free pair of neutral fluorine and bismuth atoms, most stable electronic state found, E = 0 for the dissociated atoms by scalar-relativistic ωB97M-V (remark: not checked against measurements) -> V(r = 0.25 Å) 7255.8 eV, V(r = 0.3 Å) 4681.3 eV, V(r = 0.35 Å) 3167.3 eV, V(r = 0.4 Å) 2227.6 eV, V(r = 0.45 Å) 1607.4 eV, V(r = 0.5 Å) 1178.6 eV
free pair of neutral rhenium and lead atoms, most stable electronic state found, E = 0 for the dissociated atoms by scalar-relativistic Hartree-Fock (remark: not checked against measurements) -> V(r = 0.45 Å) 8074.9 eV, V(r = 0.5 Å) 5597.2 eV, V(r = 0.6 Å) 2898.8 eV, V(r = 0.7 Å) 1621.2 eV, V(r = 0.8 Å) 948.6 eV, V(r = 0.9 Å) 575.6 eV
an isolated pair of neutral Ni and Bi atoms, lowest electronic state found, relative to the separate atoms by scalar-relativistic LDA (remark: not checked against measurements) -> V(r = 0.8 Å) 499.1 eV, V(r = 0.9 Å) 307.1 eV
free pair of neutral aluminum and nickel atoms, most stable electronic state found, E = 0 for the dissociated atoms by scalar-relativistic MP2 (remark: not checked against measurements; less sure, as one determinant describes the pair poorly) -> V(r = 0.9 Å) 86.46 eV
free pair of neutral copper and lead atoms, most stable electronic state found, E = 0 for the dissociated atoms by scalar-relativistic r2SCAN (remark: not checked against measurements; lacks spin-orbit coupling, which matters here) -> V(r = 1 Å) 198.3 eV, V(r = 1.1 Å) 124.7 eV, V(r = 1.2 Å) 78.05 eV, V(r = 1.3 Å) 48.91 eV, V(r = 1.4 Å) 30.59 eV, V(r = 1.5 Å) 18.95 eV
free pair of neutral gallium and lutetium atoms, most stable electronic state found, E = 0 for the dissociated atoms by scalar-relativistic r2SCAN (remark: not checked against measurements) -> V(r = 2.4 Å) -1.442 eV
an isolated pair of neutral Ge and Au atoms, lowest electronic state found, relative to the separate atoms by scalar-relativistic r2SCAN (remark: not checked against measurements) -> V(r = 0.35 Å) 8716.7 eV, V(r = 0.4 Å) 5976.7 eV, V(r = 0.45 Å) 4222.1 eV, V(r = 0.5 Å) 3023.2 eV, V(r = 0.6 Å) 1584.5 eV, V(r = 0.7 Å) 886.3 eV
free pair of neutral carbon and rubidium atoms, most stable electronic state found, E = 0 for the dissociated atoms by scalar-relativistic MP2 (remark: not checked against measurements) -> V(r = 0.4 Å) 934.6 eV, V(r = 0.45 Å) 677.5 eV, V(r = 0.5 Å) 503.8 eV, V(r = 0.6 Å) 298.1 eV, V(r = 0.7 Å) 186.0 eV, V(r = 0.8 Å) 116.6 eV